First-principles data

crystal & symmetry & case & functional & remark & result & lab value \\
\hline
In2GaAl3N6 & Pm & - & revPBE0 & - & computed largest spacing between adjacent energy levels near the Fermi level 3.276 eV; computed E_gap (HOMO-LUMO) 3.276 eV & - \\
MgMn2SnO6 & R3 & - & HISS & doubtful & computed largest spacing between adjacent energy levels near the Fermi level 1.745 eV & - \\
ilmenite-type LiNbO3 & R-3 & zinc incorporated on the niobium sublattice, with 25% zinc & HSE06 & doubtful & computed largest spacing between adjacent energy levels near the Fermi level 1.874 eV & undoped LiNbO3 (R3c): optical gap = 3.9 eV (single crystal) \\
KNaTa2O6 & Amm2 & neutral sodium on the potassium site, 40-atom supercell & DD-r2SCANH & - & computed largest spacing between adjacent energy levels near the Fermi level 4.456 eV; computed E_gap (HOMO-LUMO) 4.456 eV & - \\
HfTi5N4O6 & Cm & zirconium incorporated on the titanium sublattice (site 2 of 5), 1 of 15 replaced & DD-RSH-CAM & - & computed largest spacing between adjacent energy levels near the Fermi level 3.572 eV; computed E_gap (HOMO-LUMO) 3.572 eV & - \\
chalcopyrite CdSnAs2 & - & zirconium incorporated on the tin sublattice, with 12.5% zirconium & B3LYP & - & computed largest spacing between adjacent energy levels near the Fermi level 0.909 eV; computed E_gap (HOMO-LUMO) 0.909 eV & undoped CdSnAs2 (chalcopyrite, I-42d): band gap = 0.26 eV (0 K) \\
Ga8N7P & Cm & neutral nitrogen-site vacancy (site 4 of 5), 32-atom supercell & TASK & - & computed largest spacing between adjacent energy levels near the Fermi level 1.063 eV; computed E_gap (HOMO-LUMO) 0.000 eV & - \\
RbK2IrH6 & Fm-3m & neutral hydrogen-site vacancy, 30-atom supercell & DD-RSH-CAM & - & computed largest spacing between adjacent energy levels near the Fermi level 2.514 eV; computed E_gap (HOMO-LUMO) 2.514 eV; total magnetization of the cell 1 Bohr magnetons; max. atomic spin moment ms 0.386 Bohr magnetons & - \\